Formula; Symmetry; Theory; Formation energy [eV/atom]
Ti2Si5; Pmma; r²SCAN; -0.41
Bi2Sn2O5; R-3m; r2SCAN+rVV10; -1.24
Ca10(PO4)6S; P-3; r²SCAN; -3.12
orthorhombic ThZrNbSb; Cmcm, No. 63; r²SCAN; -0.46
rhombohedral Co₂ZrSe₃; R3̄m, No. 166; r2SCAN+rVV10; -0.66
Sn2Nb2O5; C2/m; r2SCAN+rVV10; -2.18
Gd3O4; Pmn21; r²SCAN; -3.46
tetragonal NiIn₂Sb₃; I4cm, No. 108; r2SCAN+rVV10; 0.05
monoclinic Si₂O₃I₂; C2, No. 5; r2SCAN+rVV10; -2.05
monoclinic AuGaHfO₃; P2₁/c, No. 14; r2SCAN+rVV10; -2.50
monoclinic FeIrAl; C2/m, No. 12; r2SCAN+rVV10; -0.56
tetragonal LiGa₄GeSb₃; P4̄2m, No. 111; r2SCAN+D4; -0.22
Ga8Si; Pmna; r²SCAN; 0.03
LiMg8Mn2ScV3O15; P1; r2SCAN+U; -2.75
orthorhombic VWN₃; Fddd, No. 70; r²SCAN; -0.62
orthorhombic SrTiInSi₂; Cmc2₁, No. 36; r²SCAN; -0.38